Compound; Symmetry; System; Method; Theoretical band gap [eV]
NbVO5; Cm; (001)-plane biaxial strain: +3%; LAK; 2.04